Simulation summary

With HSEsol, we obtain for Ti<sub>2</sub>NbCN<sub>2</sub> [No. 139] a N(E) within ~0.4 eV of E<sub>F</sub> of 0.296 states/eV per atom.
With hybrid DFT (HSE06), we obtain for an AuIn(10-10) slab [No. 194] (thickness t = 14.9 Å) a calculated band gap of 0.00 eV. Measurements on bulk AuIn (phase not stated) find a band gap of 0 eV (a metal, no gap).
Calculations on a Pd<sub>4</sub>Au<sub>3</sub>(010) slab [No. 71] (thickness t = 7.9 Å) with HISS yield a N(E) within ~0.2 eV of E<sub>F</sub> of 0.402 states/eV per atom.
With DFT-PBEsol, we obtain for HgZn<sub>4</sub>STe<sub>4</sub> [No. 160] a minimum optical phonon frequency ω<sub>min</sub> at the Γ point (imaginary modes negative) of 19.64 cm⁻¹.
Calculations on a neutral vanadium monovacancy (v<sub>V</sub>) in Hf<sub>2</sub>V<sub>3</sub>Rh [No. 166] (24-site supercell) with HISS yield a N(E) within ~0.4 eV of E<sub>F</sub> of 0.607 states/eV per atom.
Calculations on an isolated sheet of CdI<sub>2</sub> [No. 166] (2 monolayers) with r²SCAN+D3(BJ)-ATM yield an electron affinity (EA) of 3.81 eV.
Calculations on a Hf<sub>3</sub>ZrRh<sub>2</sub>(110) slab [No. 123] (thickness t = 4.6 Å) with hybrid DFT (HSE06) yield a N(E) within ~0.2 eV of E<sub>F</sub> of 0.688 states/eV per atom.
Calculations on an Y<sub>5</sub>GaAl<sub>4</sub>(110) slab [No. 123] (thickness t = 7.5 Å) with MACE-MPA-0 (machine-learned potential) yield a surface energy γ of 1.08 J/m2.
With DFT (LDA), we obtain for Pt<sub>3</sub>Pd<sub>2</sub>Cu [No. 164] a N(E) within ~0.2 eV of E<sub>F</sub> of 1.560 states/eV per atom.
Calculations on a tin-for-aluminum substitution (Sn<sub>Al</sub>) in Mn<sub>2</sub>AlB<sub>2</sub> MAB phase (on 1 of 5 sublattice sites) with MS-B86bl (remark: doubtful: the cells may be in different spin or electronic states, so their differences needn't come from the stated change) yield a spin polarisation near the Fermi level of 22.98 %, a total spin moment m<sub>s</sub> of the cell of 5.261 μB and a maximum local spin moment of 0.747 μB.
With DFT (r2SCAN), we obtain for an Al<sub>5</sub>P<sub>2</sub>As<sub>2</sub>Sb(11-20) slab [No. 160] (thickness t = 6.0 Å) a surface energy γ of 0.85 J/m2.
Calculations on Cr<sub>6</sub>N<sub>2</sub>AsP [No. 121] with DFT-PBEsol (remark: doubtful) yield a ΔH<sub>f</sub> of -0.50 eV atom⁻¹.
With sX-LDA, we obtain for an isolated sheet of ZnTeMoO<sub>6</sub> [No. 18] (number of layers: 1) an ionisation energy of 9.04 eV.
Calculations on a neutral manganese monovacancy (V<sub>Mn</sub>) in MnBr<sub>2</sub> [No. 186] (supercell of 24 atoms, under bromine-rich conditions) with hybrid DFT (HSE06) (remark: doubtful: it includes the strain energy of another functional's geometry) yield a formation energy E<sub>f</sub> of 1.12 eV.
With DFT (r2SCAN), we obtain for a neutral Ru vacancy (next to 6 Al, 6 Ru and 2 Ta) in TaRu5Al4 [P-1] (30-atom cell) a mean outward relaxation of the nearest neighbours around the defect of -0.011 Å and a greatest distance moved by any host atom of 0.040 Å.
Calculations on a K<sub>4</sub>ZnSb<sub>2</sub>(10-10) slab [No. 166] (thickness t = 5.1 Å) with DFT-PBEsol yield an electron affinity (EA) of 1.58 eV.
With DFT-PBEsol, we obtain for wolframite InTaO<sub>4</sub> a Ta–neighbour distance averaged over the 6 closest atoms of 2.002 Å.
Calculations on an YBO<sub>2</sub>Se(100) slab [No. 36] (thickness t = 5.6 Å) with vdW-DF yield an ionisation energy of 5.24 eV.
Calculations on a MgScHf(100) slab [No. 129] (thickness t = 11.1 Å) with hybrid DFT (HSE06) (remark: doubtful: it includes the strain energy of another functional's geometry) yield a surface energy γ of 1.38 J/m2.
Calculations on a copper-for-rhodium substitution (Cu<sub>Rh</sub>) (9-fold site) in YRh<sub>4</sub>Ga<sub>6</sub> [No. 187] (on 1 of 12 sublattice sites) with hybrid DFT (HSE06) yield a N(E) within ~0.4 eV of E<sub>F</sub> of 0.309 states/eV per atom.
With DFT (r2SCAN), we obtain for Zn substituting for Cu (next to 8 Cu) in β1-Cu3Al [Fm-3m] (4.17% Zn) a N(E) within ~0.4 eV of E<sub>F</sub> of 0.263 states/eV per atom.
Calculations on a Fe<sub>5</sub>PtPdNi<sub>3</sub>(110) slab [No. 99] (thickness t = 5.5 Å) with hybrid DFT (HSE06) yield a net magnetic moment μ of 1.94 Bohr magnetons per atom.
Calculations on a Rb<sub>2</sub>TlBr<sub>3</sub>(001) slab [No. 71] (thickness t = 21.5 Å) with DFT-PBEsol yield an electron affinity (EA) of 1.27 eV.
Calculations on an isolated sheet of NiO<sub>2</sub> [No. 186] (4 monolayers) with HSE06+D3 yield an ionisation energy of 9.60 eV.
With vdW-DF-cx, we obtain for SrCa<sub>4</sub>MgO<sub>6</sub> [No. 12] (remark: doubtful: it includes the strain energy of another functional's geometry) a ΔH<sub>f</sub> of -3.15 eV atom⁻¹.
With DFT-PBEsol, we obtain for CsH [P63/mmc] a ΔH<sub>f</sub> of -0.20 eV atom⁻¹. As measured, CsH (Fm-3m) has a formation enthalpy of -13 kcal/mol.
Calculations on the (100) surface of GdCr2Si2 [I4/mmm] (3.8 Å film) with DFT-PBEsol yield a mean nearest-neighbour (NN) spacing of 2.466 Å, a slab thickness between the outermost nuclei of 2.352 Å and a minimum atomic pair distance r<sub>min</sub> of 2.320 Å.
With DFT (r2SCAN), we obtain for an Au<sub>3</sub>Sn<sub>2</sub>Sb(010) slab [No. 15] (thickness t = 8.5 Å) a surface energy γ of 0.67 J/m2.
Calculations on Hf<sub>2</sub>NbCN<sub>2</sub> [No. 107] with r²SCAN+D3(BJ)-ATM+SOC (remark: doubtful: it includes the strain energy of another functional's geometry) yield a ΔH<sub>f</sub> of -1.47 eV atom⁻¹.
Calculations on a SnGeO<sub>4</sub>(100) slab [No. 47] (thickness t = 7.6 Å) with DFT-PBEsol yield an electron affinity (EA) of 6.16 eV.
Calculations on a ruthenium-for-titanium substitution (Ru<sub>Ti</sub>) in ZrTiSe<sub>4</sub> [No. 10] (on 1 of 4 sublattice sites) with hybrid DFT (HSE06) yield a N(E) within ~0.4 eV of E<sub>F</sub> of 0.219 states/eV per atom, a spin polarisation near the Fermi level of -8.42 %, a total spin moment m<sub>s</sub> of the cell of 1.086 μB and a maximum local spin moment of 0.890 μB.
With DFT (r2SCAN), we obtain for neutral antisite palladium on the antimony sublattice (Pd<sub>Sb</sub>) (5-fold site) in La<sub>2</sub>Pd<sub>4</sub>BiSb<sub>3</sub> [No. 115] (30-site supercell) a N(E) within ~0.4 eV of E<sub>F</sub> of 0.459 states/eV per atom.